Ru [P63/mmc, hexagonal], O_i–S_Ru defect pair, 96-site supercell, pair separation 4.13 Å, 1 common host neighbor, O coordinated by 4 Ru / r2SCAN / relaxation volume change ΔV_rel on pairing -1.9 Å3 / greatest distance moved by a host atom 0.81 angstrom / net Bader charge of oxygen -0.96 e / closest O-Ru contact 1.95 angstrom / net Bader charge of sulfur -0.54 e / closest S-Ru contact 2.32 angstrom
Mo [Im-3m, cubic], B_i-C_i defect pair, supercell: 108 sites, separation: 1.58 Å, shared host neighbors: none, Mo neighbors: 4 for B, 4 for C / r2SCAN / relaxation volume change ΔV_rel on pairing 0.4 Å3 / greatest distance moved by a host atom 0.42 angstrom / net Bader charge of boron -0.19 e / closest B-Mo contact 2.00 angstrom / net Bader charge of carbon -1.67 e / closest C-Mo contact 1.94 angstrom